{"formula": "orthorhombic RbNa2TiF6", "sg": "#58", "xc": "r²SCAN+U", "Na quadrupolar coupling magnitude [MHz]": 2.61, "highest Na NQR frequency [MHz]": 1.47, "EFG V_zz (Ti) [×10²¹ V/m²]": 9.65, "η_Q(Ti)": 0.19, "Ti quadrupolar coupling magnitude [MHz]": 57.7, "highest Ti NQR frequency [MHz]": 12.3}